magnesium cadmium zinc sulfide Mg2Cd2Zn3S7 (space group P1, #1), neutral Zn antisite on the Cd site (site 2 of 2), 28-atom cell, from the pure elements / r²SCAN / formation energy: -0.3 eV
intermetallic Ag3Al4 (space group R-3m, #166) / EAM (force field) (remark: doubtful: it relaxed to a cell whose proportions differ from the given one's by over 8%; without LO-TO splitting) / highest-frequency Γ mode without LO–TO splitting: 281 cm⁻¹